First-principles data

With HISS, we obtain for a V_O–H complex near the o-HfO$_{2}$(100)/a-SiO$_{2}$ interface (0.3 Å into the orthorhombic HfO2 from interface 1) (remark: one site in one model; a metastable level in HSE06; the passivant doesn't stay bonded at the defect; includes a wider rearrangement of the stack; its depth differs with its charge; the same calculation in HSE06 missed its lab check) a CTL (0/-1) relative to the o-HfO$_{2}$ VBM of 4.17 eV.